DFT results

crystal; symmetry; case; functional; calculated lowest direct bandgap [eV]
AgCuCdSiSe4; I-4; [110] axis strained uniaxially by +2.4%; DD-r2SCANH; 1.342